With r2SCAN+rVV10, we obtain for Ba3AcInS6 in R-3c a number of electrons in occupied 5p states per Ba atom of 6.0, a DOS-weighted average of E − E_VBM over occupied Ba 5p states of -11.76 eV, a number of electrons in occupied 5s states per In atom of 0.9, a DOS-weighted average of E − E_VBM over occupied In 5s states of -5.68 eV, a number of electrons in occupied 5p states per In atom of 1.6 and a number of electrons in occupied 6d states per Ac atom of 1.9.